Computed values

Q: What does r²SCAN+rVV10 give for tetragonal Zr<sub>3</sub>Si<sub>2</sub>(310) (P4/mbm)?
A: The work function is 3.87 eV.

Q: What does r²SCAN give for orthorhombic La<sub>5</sub>N<sub>4</sub>(001) (Immm)?
A: The work function is 2.67 eV.

Task: estimate the RPBE result for the (11-1) surface of Pd5B2 (C2/c).
Answer: work function 4.67 eV

Task: estimate the r²SCAN result for the (10-12) surface of Sc4SbTe3 (P63/mmc).
Answer: work function 3.38 eV

Q: What does GGA-PBEsol give for rhombohedral Hf<sub>4</sub>AuC<sub>2</sub>N(01-15) (R-3m)?
A: The work function is 3.49 eV.

Q: What does r²SCAN give for monoclinic FeCo<sub>4</sub>Ni<sub>8</sub>(205) (C2/m)?
A: The work function is 4.72 eV.

Task: estimate the GGA-PBEsol result for the (100) surface of A15 Nb3Pt (Pm-3n).
Answer: work function 4.18 eV

Q: What does r²SCAN give for tetragonal Rh<sub>2</sub>TaGa(213) (I4/mmm)?
A: The work function is 4.61 eV.

Task: estimate the r²SCAN result for tetragonal Fe<sub>2</sub>Ga<sub>3</sub>(001) (I4/mmm).
Answer: work function 3.97 eV

Q: What does r²SCAN give for Nb<sub>5</sub>SiB<sub>2</sub> T2 phase(112)?
A: The work function is 3.35 eV.

Q: What does r²SCAN+rVV10 give for monoclinic Ca<sub>3</sub>CuAg(10-1) (P2<sub>1</sub>/m)?
A: The work function is 3.08 eV.

Q: What does r²SCAN give for orthorhombic Ti<sub>3</sub>PN(130) (Cmcm)?
A: The work function is 3.78 eV.

Task: estimate the r²SCAN result for the (31-2) surface of Sc4Te5 (C2/m).
Answer: work function 3.76 eV

Q: What does r²SCAN give for orthorhombic YHf<sub>3</sub>Ir<sub>2</sub>(010) (Pmc2<sub>1</sub>)?
A: The work function is 3.03 eV.

Task: estimate the r²SCAN+rVV10 result for hexagonal ThAu<sub>2</sub>(0001) (P6/mmm).
Answer: work function 4.04 eV

Task: estimate the r²SCAN result for orthorhombic Ti<sub>3</sub>N<sub>2</sub>(011) (Immm).
Answer: work function 3.52 eV